First-principles data

r2SCAN+rVV10//rev-vdW-DF2 predicts that HCN on Si-terminated TaSi$_{2}$(10-12) with 7.9 preadsorbed Si atoms per nm² (supercell area of 1.53 nm²) (remark: the same calculation in rev-vdW-DF2 missed its lab check on clean surfaces) has an adsorption energy E$_{ads}$ (negative = bound) of -1.69 eV and a ΔE$_{ads}$ relative to the clean surface (positive = weaker adsorption) of 0.53 eV.